Calculations on HfSeTe (P3m1) with PBE+D3(BJ) yield a K0 of 32 GPa. With GGA-PBE, we obtain for intermetallic LaYOsMg (F-43m) a K0 of 74 GPa.